Calculations on the gas-phase dissociation SiCl2(NEtMe) → SiCl(NEtMe) + Cl with r2SCAN-D4//ωB97X-D3(BJ) (remark: not checked against measurements) yield a BDE(0 K) of 2.97 eV.

Calculations on substitutional Zr on the Al site at the 180° domain wall lying in the (21-30) plane of wurtzite AlN (IDB*, kink density 1 per 2.5 cells, wall displacement via kink migration, charge +1, wall coverage one defect per 82 Å²) with r2SCAN+rVV10 yield a distance from Zr to its nearest bonded neighbour at the lowest-energy domain-wall site of 2.02 Å, a Zr Bader charge at the energetically favoured wall site of 2.32 e, a minimum Zr bond length in the lower-energy domain of 2.03 Å and a Bader charge on Zr in the energetically favoured domain of 2.31 e.

With CCSD(T)//ωB97X-D3(BJ), we obtain for the gas-phase dissociative ionization e⁻ + MeSO3H → SO2(OH)⁺ + CH3 + 2 e⁻ (parent molecule: methanesulfonic acid) (remark: not checked against measurements) a thermodynamic threshold (T = 0 K) of 12.82 eV.

Calculations on one Sr interstitial in organosilicate glass (SiCOH) with one CH3 per Si (q = 0, average of the lowest-energy sites of the cells) with r²SCAN (remark: the glass is a bond-switching model) yield a QB(Sr) of 1.67 e and a total spin magnetic moment of 0 μB.

With HSE06//r2SCAN+rVV10, we obtain for HBr-covered Si(100), 1.7 molecules/nm² adsorbed on the clean p(2×2) buckled-dimer reconstruction (lateral cell area of 1.18 nm²) (remark: r2SCAN+rVV10 missed its lab check on level shifts) a surface-modification-induced change in vacuum level relative to the electrostatic potential at the slab center of 0.15 eV.

With r2SCAN+rVV10, we obtain for a SrHfO3-based perovskite alloy with 1 Al on the Hf sublattice and 1 F on the O sublattice per 8 formula units (space group P1, fully optimized lattice, most stable atomic arrangement found) (remark: not checked against measurements) a fractional contribution of oxygen to the valence band edge of 0.96, a proportion of the conduction band edge derived from hafnium states of 0.81, a proportion of the conduction band edge derived from strontium states of 0.12 and a proportion of the conduction band edge derived from oxygen states of 0.07.

Calculations on O(ads) on H-precovered Ru(0001) (fcc-site H, θ_H = 1 ML) (coverage of 0.99 nm⁻²) with r2SCAN+rVV10 (remark: at best metastable, as a reacted form is lower in r2SCAN+rVV10; a bond of the surface opens) yield a total Bader charge summed over the adsorbate atoms, net of nuclear charge of -0.86 e, a Δφ upon adsorption of 0.12 eV and a size of the Hirshfeld-partitioned spin moment on the adsorbed species of 0.00 μB.

With r2SCAN+rVV10, we obtain for the 180° polarization domain wall on (11-20) in wurtzite-structure Ga0.933Sc0.067N (armchair 180° wall, one random site decoration, 240 sites) a Ga mean bond length (domain interior) of 1.948 Å, a Sc mean bond length (domain interior) of 2.060 Å, a mean Ga bond length at the domain wall of 1.942 Å and a mean Sc bond length at the domain wall of 2.057 Å.